DFT results

Calculations on K2Sc2Sb2O (No. 139) with r2SCAN+rVV10 yield an abs. cross section per particle volume (small sphere in water, 400–700 nm) of 9.5 μm²/μm³ and an abs. cross section per particle volume (small sphere in water, 700–1350 nm) of 3.6 μm²/μm³.

Calculations on Sc4As2SeS (No. 10) with r²SCAN yield an abs. cross section per particle volume (small sphere in water, 400–700 nm) of 13 μm²/μm³ and an abs. cross section per particle volume (small sphere in water, 700–1350 nm) of 18 μm²/μm³.